Calculated properties

compound & space group & case & experimental value & functional & remark & result \\
\hline
AuInTe2 & No. 156 & Cd-on-In substitution, 1 in 9 & - & PET-OMAD-S (machine-learned potential) & - & substitution energy E_sub -0.32 eV \\
Sb4Se3SI4 & No. 6 & - & - & PBE+D3(BJ) & - & effective mass of electrons 0.32 mₑ \\
double perovskite Ba2ZnMoO6 & - & (110) surface, 5.8 Å film & - & PBE & - & γ_surf 0.65 J m-2 \\
rock-salt lithium chloride & - & S-on-Cl substitution, 1 in 27 & - & r2SCAN & - & M_tot per cell 1 μB; largest local magnetic moment (spin contribution) 0.466 μB \\
Hf2SSe2Te & No. 6 & - & - & PBE+D3(BJ) & - & ΔHf -1.28 eV per atom \\
NaLiSn4As4 & P-1 & Ga substituting for Sn (site 1 of 2), 1 in 12 & - & r2SCAN & - & substitution energy E_sub 0.05 eV \\
YRu2P2 & No. 139 & (100) surface, 10.0 Å film & - & PBEsol & - & near-Fermi-level density of states (DOS, window half-width ≈ 0.2 eV) 0.492 states/eV per atom \\
NiPd & P-3m1 & (10-10) surface, 7.0 Å film & - & SevenNet-0 (machine-learned potential) & - & γ_surf 1.23 J m-2 \\
Ga5AlP2As4 & No. 6 & Ge-on-As substitution (site 2 of 4), 12.5% Ge & - & PBE & doubtful & M_tot per cell 0.000 μB; largest local magnetic moment (spin contribution) 0.000 μB \\
ordered GaP0.2As0.8 & No. 160 & - & GaP0.2As0.8 (alloy, F-43m): band gap = 1.67 eV (polycrystal, 1e+17 carriers per cm³, 300 K, direct, electroreflectance) & LDA & doubtful: the gap is so narrow that the bands may be crossed or inverted & calculated electronic band gap 0.14 eV \\
HfSnS2Se2 & No. 6 & two-dimensional crystal, 1 layer & - & PBE+D3(BJ) & - & mean nearest-neighbour (NN) spacing 2.593 angstrom; z_max − z_min of the atomic positions 3.234 angstrom; lattice parameter along the a axis 3.660 angstrom; b-axis lattice constant 6.538 angstrom \\
spinel cadmium indate & - & - & - & HSE06@PBE & - & calculated electronic band gap 2.45 eV \\
MnBi2Se2Te2 & No. 1 & neutral interstitial Te, 28-atom cell & - & LDA & - & M_tot per cell 0.000 μB; largest local magnetic moment (spin contribution) 4.356 μB \\
ordered W0.5Mo0.5Se2 & No. 187 & Bi-on-Mo substitution, 1 in 4 & - & PBE+D3(BJ) & - & lattice parameter along the a axis 3.371 angstrom; unit-cell parameter c 12.66 angstrom; average distance from the dopant site to its 6 nearest neighbors 2.764 angstrom; change in average atomic volume 4.814 % \\
Si3Ge2Sn & Imm2 & (010) surface, 8.1 Å film, hydrogen-capped & - & MS2 & - & calculated electronic band gap 1.23 eV \\
ZrGe & - & (10-10) film, about 10 Å thick, with Si for the outermost Ge & - & PBEsol & - & vacuum work function 4.21 eV \\